## Ta7GeCo4 in Immm, close pair
MACE-MPA-0 (machine-learned potential) results
energy of the pair relative to the two isolated defects: 0.138 eV

## triclinic InGa<sub>3</sub>PAs<sub>3</sub> in P1
r²SCAN+D3(BJ)-ATM results
atomic volume: 23 Å³ per atom

## LaYSc2O6 in Pmn21, (010) surface, 11.5 Å film
HSE06 results
calculated band gap E<sub>g</sub>: 4.8 eV

## Ti5Pd in Cmmm
LDA results
remark: doubtful: it includes the strain energy of another functional's geometry
heat of formation: -0.2 eV/atom

## trigonal MoRhCo<sub>2</sub>(11-20) surface in P3m1, film 6.6 angstroms in thickness
PBEsol results
density of states within about 0.2 eV of the Fermi energy: 1.319 states/eV per atom
spin polarization near E<sub>F</sub>: -33.31 %
max. atomic spin moment m<sub>s</sub>: 1.918 μ_B

## tetragonal CuPN<sub>2</sub> in I-42d
B3PW91 results
calculated largest energy gap near the Fermi level: 3.696 eV
calculated energy of the lowest unoccupied state relative to the highest occupied state: 3.696 eV

## tetragonal Cs<sub>5</sub>Hg<sub>19</sub> in I4/m, point defect In<sub>Hg</sub> (4-fold site), 1 in every 19 substituted
PBEsol results
density of states within about 0.4 eV of the Fermi energy: 0.430 states/eV per atom

## tetragonal Ag<sub>2</sub>HgGeTe<sub>4</sub>(100) surface in I-42m, film 9.5 angstroms in thickness
HSE06 results
conduction band minimum below the vacuum level: 5.0 eV

## orthorhombic W<sub>4</sub>Ge<sub>3</sub>Si<sub>5</sub> in Amm2, point defect Al<sub>Si</sub> (next to 3 Ge, 2 Si and 5 W), with 5% aluminum
MS2 results
density of states within about 0.4 eV of the Fermi energy: 0.202 states/eV per atom

## monoclinic KCr<sub>3</sub>S<sub>5</sub> in C2/m, neutral point defect Va<sub>S</sub> (site 4 of 5), 36-atom supercell, referenced to the pure elements
AM05 results
remark: not the ground state; doubtful: it includes the strain energy of another functional's geometry
defect formation enthalpy ΔH<sub>f</sub>: 2.8 eV

## trigonal PdAu<sub>3</sub>In<sub>3</sub>Sn<sub>3</sub>(11-20) surface in P3m1, film 6.7 angstroms in thickness
PBEsol results
calculated band gap E<sub>g</sub>: 0.0 eV

## SrFe2O6 in P-31m
SevenNet-l3i5 (machine-learned potential) results
remark: not the ground state
atomic volume: 13 Å³ per atom

## tetragonal YCu<sub>4</sub>(001) surface in I4/mmm, film 6.7 angstroms in thickness
r2SCAN results
mean nearest-neighbour (NN) spacing: 2.442 Å
film thickness measured between the outermost atomic centers: 4.534 Å
minimum nearest-neighbour distance: 2.347 Å

## trigonal Rh<sub>2</sub>Pt(0001) surface in P-3m1, film 13.2 angstroms in thickness
r²SCAN+SOC results
density of states within about 0.2 eV of the Fermi energy: 1.596 states/eV per atom

## HgSnBi<sub>2</sub>, slab cut parallel to the (11-20) plane, film thickness ~9 Å, {110}-oriented with respect to the parent cubic axes, Mg in place of the outermost Hg
PBEsol results
mean nearest-neighbour (NN) spacing: 3.017 Å
vertical distance between the top and bottom atoms: 6.980 Å
shortest interatomic distance between a substituted site and the remainder of the film: 2.988 Å

## Mg4SnSb in P4/mmm, (101) surface, 15.7 Å film
PBEsol results
density of states within about 0.2 eV of the Fermi energy: 0.435 states/eV per atom

## MnAl2O4 spinel in Fd-3m
HSE06 results
remark: not the ground state
calculated density: 4.164 g/cm3
mean nearest-neighbour (NN) spacing: 1.937 Å
lattice constant a: 8.201 Å
mean nearest-neighbour (NN) distance of manganese for a coordination number of 4: 2.010 Å
measured: density = 4.04 g/cm³ (spinel, X-ray density), a = 8.26 Å (spinel)

## tetragonal Pt<sub>6</sub>AuSn in P4/mmm, neutral point defect B<sub>i</sub>, 32-atom supercell, referenced to the pure elements
PET-MAD-S 1.6 (machine-learned potential) results
defect formation enthalpy ΔH<sub>f</sub>: -0.8 eV

## trigonal MgBeSe<sub>2</sub>(11-20) surface in P3m1, film 5.8 angstroms in thickness
PBE0@PBE results
ionization potential (IP): 6.9 eV

## willemite (Zn<sub>2</sub>SiO<sub>4</sub>)
r2SCAN results
electron effective mass m*: 0.38 m_e

## CuSe2Cl in P21/c, sheet, 5 layers
HSE06+D3(BJ) results
conduction band minimum below the vacuum level: 4.8 eV

## trigonal BiSb<sub>2</sub>Te<sub>3</sub> in P-3m1, point defect I<sub>Te</sub> (next to 3 Sb), 1 in every 18 substituted
PET-OMAD-S+D3(BJ) (machine-learned potential) results
energy of substitution: -0.2 eV

## monoclinic HgC<sub>4</sub>N<sub>2</sub>H<sub>4</sub>Br<sub>2</sub>(100) surface in C2/m, film 11.9 angstroms in thickness
MS2 results
ionization potential (IP): 5.9 eV

## tetragonal Tl<sub>2</sub>MnCl<sub>2</sub>Br<sub>4</sub>(101) surface in I4/mmm, film 5.7 angstroms in thickness
SevenNet-0 (machine-learned potential) results
surface energy γ: 0.0 J m-2